First-principles data

Within r2SCAN, orthorhombic LaY<sub>2</sub>Au<sub>6</sub> (Immm) is found to have a Fermi-level density of states of 0.49 per eV per atom.